Computed values

Q: What does HSE06 on r²SCAN geometries give for an O atom (bonded to 1 In and 2 Ga; 3.88 Å from the defect) at an O vacancy holding one H (charge -1; as H on metal; the missing O was bonded to 1 In and 2 Ga; nearest metals Ga at 1.7 Å, In at 1.8 Å, Ga at 2.2 Å, Ga at 3.2 Å and Ga at 3.3 Å) in amorphous In-Ga oxide (In:Ga = 1:5) (remark: such values missed their lab check; a learned potential made the glass; metals trap two of the electrons, and in HSE06 such forms are almost never as stable as charge +1)?
A: The ¹⁷O NMR quadrupolar coupling parameter C_Q is 6.13 MHz.

Q: What does DD-PBE0 on r²SCAN geometries give for an extra Ni atom in densified amorphous SiO2 (Fermi level at mid-gap) (remark: not checked against measurements; the glass is a bond-switching model)?
A: The minimum-energy charge state q is 1 e.